Sb2Sc2Se3STe2 in Cm / PBE0 (remark: doubtful: it includes the strain energy of another functional's geometry) / energy of mixing from SbScSe2Te and SbScS2Te in the Cm structure: -11.11 meV/atom